Simulation summary

compound & symmetry & case & theory & remark & result \\
\hline
(101)-oriented alpha-cristobalite SiO2 with 4.9 Q3 Si-OH surface sites per nm² & - & band of the Si-O stretch of OH bonded to Si (mixed with the motion of the slab's own bonds; bend of OH bonded to Si; the lower in wavenumber of 2 such; one mode per cell) at the reacting site after the step O-HfI3* + H → O-HfI2* + HI (earlier: HfI4 binds at O-H and loses I as HI), 1.6 nm² supercell & r2SCAN+rVV10 & such values missed their lab check in r2SCAN+rVV10; the product may have lower forms; less sure, as it couples to atoms that were held & wave number (harmonic) 883 cm⁻¹; harmonic wavenumber after deuteration (H → D) 891 cm⁻¹ \\
β-Si3N4(0001) with NH2 and NH coverages of 6.0 and 6.0 nm⁻² & - & band of the Si-N stretch of NH2 bonded to Hf and Si (the lower in wavenumber of 2 such; one mode per cell) at the reacting site after the step N-H* + HfBr4 → N-HfBr3* + HBr, 1.5 nm² supercell & rev-vdW-DF2 & such values missed their lab check in r2SCAN+rVV10; the product may have lower forms; less sure, as it couples to atoms that were held & wave number (harmonic) 727 cm⁻¹ \\
Si & - & B–Co defect pair (B_Si–Co_i), charge 0, C3v symmetry, local vibrational mode: the 2nd highest of 2, 2-fold degenerate & r2SCAN & less sure, as it changed much in a smaller cell & wave number within the harmonic approximation 525 cm⁻¹ \\
gallium nitride GaN & - & P–N defect pair (P_N–N_i), charge +1, C1 symmetry, local vibrational mode: the 2nd highest of 6 found about its light atoms & HSE06 at r2SCAN's lattice & may lie within the host's longitudinal optical band & wave number within the harmonic approximation 761 cm⁻¹ \\
hydroxyl-covered (0001) face of alpha-Al2O3 with 15.3 bridged OH groups/nm² & - & band of the symmetric Si-C stretch of CH3 bonded to Si (one mode per cell) at the reacting site after the step O-H* + O-SiMe2(NMe2)* → (O)2SiMe2* + HNMe2 (earlier: SiMe2(NMe2)2 binds at O-H and loses NMe2 as HNMe2), 1.4 nm² supercell & r2SCAN+rVV10 & such values missed their lab check in r2SCAN+rVV10; the product may have lower forms & wave number (harmonic) 709 cm⁻¹; harmonic wavenumber after deuteration (H → D) 633 cm⁻¹ \\
amorphous InGaZnO4 with a surface OH density of 6.9 nm⁻² & - & gain peak (mostly the Si-H stretch of SiH2 bonded to two O; the higher in wavenumber of 2 such) in the infrared difference spectrum (after less before, reacting groups only, field normal to the surface, 20 cm-1 line width) of the step O-H* + O-SiH3* → (O)2SiH2* + H2 (earlier: SiH3(NiPr2) binds at O-H and loses NiPr2 as HNiPr2), 1.2 nm² supercell & r2SCAN+rVV10 & such values missed their lab check in r2SCAN+rVV10; one small patch, and a learned potential made the glass; the product may have lower forms & wave number (harmonic) 2212 cm⁻¹ \\
bare Ir(111) & - & band of the scissor of CH2 bonded to C and Ir (one mode per cell) at the reacting site after the step ZnEt2 → ZnEt* + Et*, 1.0 nm² cell & rev-vdW-DF2 & such values missed their lab check in r2SCAN+rVV10; the product may have lower forms & wave number (harmonic) 1384 cm⁻¹ \\
zinc-blende CdTe & F-43m & vacancy of Te next to interstitial H, charge +1, C2v symmetry, local vibrational mode: the 2nd highest of 3, a bend or wag of H across its bonds to Cd and Cd & HSE06 at r2SCAN's lattice & - & harmonic vibrational frequency (64-site supercell, single k-point) 656 cm⁻¹ \\
magnesium oxide MgO & - & B–vacancy defect pair (BMg–VO), charge 0, Cs symmetry, local vibrational mode: the highest of 2 & RPBE at r2SCAN's lattice & its lab check passed, but had no case like this & wave number within the harmonic approximation 757 cm⁻¹ \\
m-ZrO2 & - & C–Ga defect pair (CO–GaZr), charge +2, at a 3-fold site of O, C1 symmetry, local vibrational mode: the highest of 2 & HSE06 at r2SCAN's lattice & its lab check passed, but had no case like this & wave number within the harmonic approximation 1238 cm⁻¹ \\
Ge & - & As–P defect pair (AsGe–PGe), at the measured lattice, charge 0, C3v symmetry, local vibrational mode: the only one, 2-fold degenerate & PBEsol & - & harmonic vibrational frequency (64-site supercell, single k-point) 378 cm⁻¹ \\
aluminum nitride AlN & - & C–C defect pair (CN–CN), charge +3, Cs symmetry, local vibrational mode: the only one, mainly a stretch of C-C & PBEsol at r2SCAN's lattice & - & wave number within the harmonic approximation 1404 cm⁻¹ \\